Computed values

Pd3Se4 (C2/m) by SG4 -> density of states within about 0.4 eV of the Fermi level 0.481 states/eV per atom